Calculations on moncheite (PtTe₂) with rev-vdW-DF2 (remark: doubtful) yield a density of states within about 0.4 eV of the Fermi level of 0.387 states/eV per atom.
With r²SCAN+D3(BJ), we obtain for a neutral Ta vacancy in TaWS2Se2 [P-6m2] (24-atom cell) a density of states within about 0.4 eV of the Fermi level of 0.361 states/eV per atom.
With vdW-DF2, we obtain for MoReS4 [Pmma] a density of states within about 0.4 eV of the Fermi level of 0.512 states/eV per atom.
With DFT-r2SCAN, we obtain for a tellurium substitutional on iodine (TeI) in a sheet of Pd₅AlI₂ (1 in every 8 substituted) (remark: doubtful) a density of states within about 0.4 eV of the Fermi level of 0.404 states/eV per atom.
Calculations on a hafnium substitutional on scandium (HfSc) in Sc₄Ir₇Si₆ [Im3̄m] (1 in every 8 substituted) with rev-vdW-DF2 yield a density of states within about 0.4 eV of the Fermi level of 0.422 states/eV per atom.
With LAK, we obtain for a neutral vacancy on the zinc sublattice (VZn) in LaPd₂Zn [P6₃/mmc] (periodic cell with 32 atoms) a density of states within about 0.4 eV of the Fermi level of 0.435 states/eV per atom.
With DFT-PBEsol, we obtain for HfTaN2 [P-6m2] a density of states within about 0.4 eV of the Fermi level of 0.332 states/eV per atom.
Calculations on a neutral vacancy on the gallium sublattice (VGa) (site 2 of 2) in Ag₃Li₃Ga₂ [P6̄m2] (periodic cell with 24 atoms) with PBE+D3(BJ) yield a density of states within about 0.4 eV of the Fermi level of 0.331 states/eV per atom.
With DFT-PBE, we obtain for a NiAs-type CrSb(112̄0) slab (8.0 Å slab) a density of states within about 0.4 eV of the Fermi level of 0.618 states/eV per atom, a spin polarisation near the Fermi level of 42.55 % and a largest spin moment on one atom of 3.311 μB.
Calculations on VMoN₂ [P3̄m1] with DFT-PBEsol yield a density of states within about 0.4 eV of the Fermi level of 0.450 states/eV per atom.
Calculations on TaTi [Pm3̄m] with DFT-r2SCAN yield a density of states within about 0.4 eV of the Fermi level of 1.746 states/eV per atom and an energy of mixing from Ta and Ti in the Im-3m structure of 66.76 meV/atom.
With DFT-PBEsol, we obtain for WSiC₂ [P6₃mc] a density of states within about 0.4 eV of the Fermi level of 0.444 states/eV per atom.
With DFT-PBE, we obtain for Sc substituting for Ti in TiAl2 [Cmmm] (1 in 12) a density of states within about 0.4 eV of the Fermi level of 0.503 states/eV per atom.
With SCAN, we obtain for a carbon substitutional on nitrogen (CN) (next to 4 Nb and 2 Ta) in ordered Ta₀.₅Nb₀.₅N [Pmm2] (x_C = 12.5%) (remark: doubtful) a density of states within about 0.4 eV of the Fermi level of 0.225 states/eV per atom.
Calculations on a neutral vacancy on the titanium sublattice (VTi) in cubic TiC (periodic cell with 32 atoms) with DFT (LDA) yield a density of states within about 0.4 eV of the Fermi level of 0.248 states/eV per atom.
With DFT-PBEsol, we obtain for a bismuth substitutional on antimony (BiSb) in AuSb₂ [Pa3̄] (x_Bi = 6.25%) a density of states within about 0.4 eV of the Fermi level of 0.411 states/eV per atom.